Calculated properties

[HSE06] La2RuPd (space group Fm-3m), neutral ruthenium-on-lanthanum antisite, 32-atom cell: near-Fermi-level density of states (DOS, window half-width ≈ 0.4 eV) = 0.497 states/eV per atom
[LDA] Y5HfP6(010) (space group C2/m), 5.9 Å film: near-Fermi-level density of states (DOS, window half-width ≈ 0.2 eV) = 0.412 states/eV per atom
[MS-PBEl] Ni6In2N (space group P4/mmm), neutral hydrogen interstitial defect, 36-atom cell, from the pure elements (remark: doubtful: it includes the strain energy of another functional's geometry): energy of formation = -0.3 eV
[PBEsol] InAl2As2Sb(100) (space group I-4m2), 10.6 Å film: ionization energy = 4.9 eV
[HSE06] ordered Y3GaSe4.5S1.5 (space group P1): mass density = 4.881 g/cm3, average nearest-neighbour interatomic distance = 2.563 Å, a = 6.656 Å, cell parameter along the b axis = 8.762 Å, lattice parameter c = 8.847 Å, average S nearest-neighbor distance = 2.579 Å
[r2SCAN+rVV10] SnGeSe2 (space group P21/c), sheet, 1 layer: conduction band minimum below the vacuum level = 3.3 eV
[r2SCAN+D3(BJ)-ATM+SOC] ordered Mg0.2Cd0.4Hg0.4S(100) (space group Imm2), 8.2 Å film (remark: doubtful: it includes the strain energy of another functional's geometry): surface energy = 0.5 J/m²
[PBEsol] Ta8Co (space group I4/mmm): V/N = 17 Å^3/atom